{"formula": "double perovskite Ba2TmNbO6", "case": "W atom occupying a Nb lattice site (W_Nb)", "xc": "r2SCAN with HSE06 band edges", "remark": "further charges may be stable; 4f levels left out", "transition level above valence band (+1/0) [eV]": 3.57, "transition level below conduction band (+1/0) [eV]": 0.92}
{"formula": "AgMnInTe3 (silver manganese indium telluride)", "sg": "Cm", "xc": "r2SCAN+rVV10", "rms displacement along one axis at 298 K (Ag) [Å]": 0.186, "rms displacement along one axis at 298 K (Mn) [Å]": 0.148, "rms displacement along one axis at 298 K (In) [Å]": 0.140, "rms displacement along one axis at 298 K (Te) [Å]": 0.139}
{"formula": "HgZnS2", "sg": "Pnma", "xc": "r2SCAN+rVV10", "field gradient Vzz (Hg) [×10²¹ V/m²]": 53.9, "field gradient's asymmetry (Hg)": 0.51, "quadrupole coupling size (Hg) [MHz]": 505, "highest NQR line (Hg) [MHz]": 263}
{"formula": "Ti-Rh-Pt compound Ti3Rh2Pt", "sg": "Cmmm", "xc": "r2SCAN", "field gradient Vzz (Pt) [×10²¹ V/m²]": 6.10, "field gradient's asymmetry (Pt)": 0.08}
{"formula": "C30H22N2", "sg": "P-1", "xc": "r2SCAN+rVV10 shifted to the HSE06 gap", "Abbe number": 5.6}
{"formula": "La5Ge6 (lanthanum germanide)", "sg": "Cmmm", "xc": "r2SCAN", "nearest neighbours (Ge–Ge) [Å]": 2.49, "nearest neighbours (La–Ge) [Å]": 3.13}
{"formula": "Ni-Pd-Cu compound NiPd3Cu4", "sg": "P4/mmm", "xc": "r2SCAN + spin-orbit coupling", "magnetic anisotropy constant [MJ/m³]": -0.33, "magnetic anisotropy energy [meV per magnetic atom]": -0.21}
{"formula": "Ni-Rh-Ir-Pd compound NiRhIrPd", "sg": "P4mm", "xc": "r2SCAN", "Curie Weiss temperature [K]": 67}
{"formula": "Tl2RhBr6 (thallium rhodium bromide)", "sg": "Fm-3m", "xc": "HSE06", "calculated band gap [eV]": 0.19}
{"formula": "Ba5IrAu2", "sg": "C2/c", "xc": "r2SCAN", "quadrupole coupling size (Au) [MHz]": 134, "highest NQR line (Au) [MHz]": 71.9}
{"formula": "Zr-Pd-Au compound Zr2Pd3Au2", "sg": "C2/m", "xc": "r2SCAN", "field gradient Vzz (Au) [×10²¹ V/m²]": 5.62, "field gradient's asymmetry (Au)": 0.93}
{"formula": "Ca3V2Cu2P4", "sg": "P-3m1", "xc": "r2SCAN + spin-orbit coupling", "magnetic anisotropy constant [MJ/m³]": -0.040, "magnetic anisotropy energy [meV per magnetic atom]": -0.025}
{"formula": "Sc-Hf compound Sc7Hf2", "sg": "P-31m", "xc": "r2SCAN", "states at the Fermi level per eV per atom of its element (Sc 3d)": 0.90, "states at the Fermi level per eV per atom of its element (Hf 5d)": 0.75}
{"formula": "Li3Co2Fe2O8 (lithium cobalt iron oxide)", "sg": "P-1", "xc": "r2SCAN+U", "formation energy [eV/atom]": -1.65}
{"formula": "CaIrPdGe2", "sg": "I-4m2", "case": "193Ir Mössbauer spectrum", "xc": "r2SCAN", "quadrupole splitting (Ir) [mm/s]": -1.46, "field gradient Vzz (Ir) [×10²¹ V/m²]": -9.47, "field gradient's asymmetry (Ir)": 0.00}
{"formula": "La4IrAsTe2", "sg": "P2/m", "xc": "r2SCAN+rVV10", "bulk modulus [GPa]": 62}
{"formula": "GeSb2Te4", "sg": "R3m", "case": "Ni on Ge's site, in the growth that favours it most", "xc": "r2SCAN+rVV10 with HSE06 band edges", "formation energy with Fermi level at valence band top (charge +2) [eV]": 1.52}
{"formula": "CaScPt2Zn", "sg": "I-4m2", "xc": "r2SCAN", "field gradient Vzz (Pt) [×10²¹ V/m²]": -25.5, "field gradient's asymmetry (Pt)": 0.90}
{"formula": "θ-Al2O3", "sg": "C2/m", "case": "vacancy of O next to a vacancy of O", "xc": "r2SCAN", "remark": "v_O–v_O(+4) is lower with its parts further apart; v_O–v_O(+4) may not be converged", "transition level above valence band (+4/+2) [eV]": 1.56}
{"formula": "Ca2AuGe2Si", "sg": "Fmmm", "xc": "r2SCAN", "field gradient's asymmetry (Si)": 0.14}
{"formula": "La-Y-Pt compound LaY2Pt2", "sg": "P4/mbm", "xc": "r2SCAN", "field gradient Vzz (Pt) [×10²¹ V/m²]": -19.3, "field gradient's asymmetry (Pt)": 0.88}
{"formula": "Ni-Pd compound NiPd2", "sg": "Immm", "xc": "r2SCAN", "formation energy [eV/atom]": 0.01}
{"formula": "Rb3PmSb2Te6", "sg": "C2/m", "xc": "r2SCAN+rVV10 shifted to the HSE06 gap", "remark": "4f levels left out", "direct absorption at 589 nm [per μm]": 4.7}
{"formula": "Ba2CaSi4B2O14", "sg": "I-42m", "xc": "r2SCAN", "rms displacement at 298 K (B, c) [Å]": 0.072, "rms displacement at 298 K (B, perpendicular to c) [Å]": 0.072, "rms displacement at 298 K (O, c) [Å]": 0.095, "rms displacement at 298 K (O, perpendicular to c) [Å]": 0.098}